DFT results

Formula; Symmetry; Functional; Result
ScZr6In; P-6m2; r²SCAN; "crystallographic density D_x 6.37 g/cc; formation energy with respect to competing phases 46 meV/atom; atomization energy per atom 5.19 eV per atom; D(E_F) 0.48 per eV per atom"
LaAuSn; P-6m2; r²SCAN; "crystallographic density D_x 9.42 g/cc; formation energy with respect to competing phases 49 meV/atom; atomization energy per atom 4.45 eV per atom; D(E_F) 0.71 per eV per atom"
CeU2O6; I4/mmm; r2SCAN+U; "crystallographic density D_x 9.65 g/cc; formation energy with respect to competing phases 12 meV/atom; D(E_F) 0.31 per eV per atom"
P2S6Br2; Aea2; r2SCAN+D4; "crystallographic density D_x 2.12 g/cc; formation energy with respect to competing phases 33 meV/atom"
Li2Ni5Si3; R-3m; r²SCAN; "crystallographic density D_x 6.21 g/cc; atomization energy per atom 4.53 eV per atom; D(E_F) 0.458 per eV per atom"
NaTlPb2F6; P3m1; r²SCAN; "crystallographic density D_x 7.14 g/cc; formation energy with respect to competing phases 58 meV/atom; atomization energy per atom 3.85 eV per atom"
NaCr2H6; Fm-3m; r²SCAN; "crystallographic density D_x 2.46 g/cc; atomization energy per atom 2.50 eV per atom; D(E_F) 0.089 per eV per atom"
Li4Mg3GeAs2; P3m1; r²SCAN; "crystallographic density D_x 2.93 g/cc; formation energy with respect to competing phases 23 meV/atom; atomization energy per atom 2.79 eV per atom"